Simulation summary

Q: What does PBEsol on r2SCAN geometries give for an excess Re atom in non-crystalline Ru50Zr50 (relaxed from the largest voids, mean over sites) (remark: the same calculation in r2SCAN missed its lab check; a learned potential made the glass; single hops understate the barrier to diffusion)?
A: The Em of the easiest single hop is 1.05 eV.

Task: estimate the PBEsol on HSE06 geometries result for the point defect Co(i) in α-aluminum oxide (charge 0, spin 1/2, about C1 symmetry, nucleus: Co with 4 O at 1.91 to 2.24 Å and 1 Al at 2.07 Å, part of the defect and with the most spin) (remark: not checked against measurements; this charge is never the stable one).
Answer: quadrupolar coupling constant CQ of ⁵⁹Co -128 MHz

Q: What does r2SCAN+rVV10//rev-vdW-DF2 give for the reaction Mo(N(CH3)2)4* → Mo(N(CH3)2)3* + N(CH3)2* on Mo/Si-terminated tetragonal MoSi2(110) (remark: the same calculation in rev-vdW-DF2 missed its lab check)?
A: The ETS − EIS, with the adsorbed reactant as initial state is 1.18 eV and the transition-state energy relative to the gas-phase reactant is -3.17 eV.

Q: What does HSE06 on r2SCAN geometries give for a Zn atom (bonded to 4 O at 1.94 to 2.04 Å) in gallium zinc oxide (amorphous, 1 Ga per 5 Zn) (defect-free, quenched sample 4) (remark: such values missed their lab check; a learned potential made the glass)?
A: The ⁶⁷Zn quadrupole coupling constant (C_Q) is 24.2 MHz.

Q: What does r2SCAN+rVV10 give for the etch step (*Si)(*SiH)2SiI + I2(g) → (*Si)(*SiH)SiI2 + *SiHI (I2 breaking the Si-Si chain bond) on Si(110), with one H on each top Si atom (1.25 nm² cell) (remark: its k-points omit Γ, so the gap may be too wide)?
A: The slab valence band maximum (VBM) including surface states, relative to vacuum, before reaction is -5.46 eV and the lowest unoccupied level of the slab relative to the vacuum level before reaction is -3.39 eV.

Task: estimate the HSE06 on r2SCAN geometries result for an O atom (bonded to 1 Ga and 3 Zn; 2.52 Å from the defect) at an O vacancy holding one H (charge -1; as H on metal; the missing O was bonded to 1 Ga and 3 Zn; nearest metals Zn at 1.7 Å, Ga at 1.7 Å, Zn at 1.8 Å, Zn at 2.1 Å and Zn at 3.7 Å) in gallium zinc oxide (amorphous, 1 Ga per 1 Zn) (remark: such values missed their lab check; a learned potential made the glass; it may ionize in a larger cell; metals trap two of the electrons; the sign means little, as η is near 1).
Answer: ¹⁷O quadrupolar coupling constant C_Q 2.04 MHz

Q: What does DFT-r2SCAN give for interstitial O near the interface of amorphous HfO2 on amorphous SiO2 (6.0 Å into the amorphous HfO2 from interface 1, bonded to 2 O at charge +2, bonded to 3 Hf at charge -2) (remark: one site in one model; shallow levels aren't counted; includes a wider rearrangement of the stack; the defect moves or rebonds away from this site; its depth differs with its charge)?
A: The stable charge state q at EF = EV (amorphous HfO2) is 2 e and the q at EF = E_CBM of amorphous HfO2 is -2 e.

Task: estimate the r2SCAN+rVV10 result for a gain peak (mostly the antisymmetric C-H stretch of CH2 bonded to two C) in the infrared difference spectrum (after less before, reacting groups only, field normal to the surface, 20 cm-1 line width) of the step Ru(chd)(CO)3 → Ru(chd)(CO)2* + CO (chd = 1,3-cyclohexadiene) on NH2/NH-terminated β-Si3N4(0001) (6.0 NH2 nm⁻², 6.0 NH nm⁻²) (1.5 nm² cell) (remark: such values missed their lab check in r2SCAN+rVV10; the product may have lower forms).
Answer: harmonic vibrational wavenumber ν̃ 3004 cm⁻¹